DFT results

C₁₃H₁₂BF₂N₃ (#2) was studied in r2SCAN+rVV10, where its enthalpy of formation equals -0.29 eV atom⁻¹.
Sn₂AuPd₃La₂ (#156) was studied in r²SCAN, where its real part ε_1 of the complex permittivity for 633 nm light equals 0.83 and its ε_2 at 633 nm equals 8.8.